Computed values

formula	system	method	remark	DH/DD at 100 °C	DH/DD at 200 °C	DH/DD at 300 °C	DH/DD at 400 °C
interstitial H in amorphous In-Ga-Zn oxide (In:Ga:Zn = 2:1:1)	171-atom sample no. 5	r2SCAN + transition-state theory	a learned potential made the glass; not checked against measurements	2.2	1.9	1.8	1.7
hydrogen interstitial (H_i) in a-InGaZnO4 quenched at a rate of 3 K/ps	168-atom sample no. 5	r2SCAN + transition-state theory	a learned potential made the glass; not checked against measurements	2.5	2.1	1.8	1.6